DFT results

* B3Re7 (P63mc), r2SCAN-optimized geometry: LAK average carrier speed at the Fermi level 3.29 ×10⁵ m/s
* rhombohedral CNi3, r2SCAN-optimized geometry: HSE average carrier speed at the Fermi level 4.29 ×10⁵ m/s
* B1 SbSc, r2SCAN-optimized geometry: r²SCAN (remark: without dispersion, so weakly bound layers or chains may lie too far apart) average carrier speed at the Fermi level 7.03 ×10⁵ m/s
* tetragonal YC2 (I4/mmm), r2SCAN structure: GGA-PBEsol average carrier speed at the Fermi level 10.1 ×10⁵ m/s